DFT results

## low-density a-InGaZnO$_{4}$ model with ρ = 5.24 g·cm⁻³, O atom (bonded to 1 In and 2 Zn; 2.63 Å from the defect) at interstitial H (charge -1; as a hydroxyl; nearest metals In at 2.4 Å, In at 2.5 Å, Zn at 2.6 Å, Zn at 2.8 Å and Ga at 3.1 Å)
HSE06 on r2SCAN geometries results
remark: such values missed their lab check; a learned potential made the glass; metals trap two of the electrons, and in HSE06 such forms are almost never as stable as charge +1; includes a lasting rearrangement of the glass
¹⁷O NMR quadrupolar coupling parameter C_Q: 5.60 MHz